Formula  System  Method  Remark  ¹¹⁵In NQCC (C_Q) [MHz]  Quadrupolar asymmetry parameter η_Q
amorphous InGaZnO4  In atom (with a share of the trapped electrons; neighbours O at 2.10, 2.16, 2.25 and 2.26 Å; nearest metal Ga at 2.63 Å; 1.86 Å from the defect) at an O vacancy (charge 0; the missing O was bonded to 2 In and 1 Ga; nearest metals Ga at 1.7 Å, In at 1.9 Å, In at 2.7 Å, In at 3.5 Å and In at 3.6 Å)  LAK on r2SCAN geometries  such values missed their lab check, which had only other elements; a learned potential made the glass  -251  0.56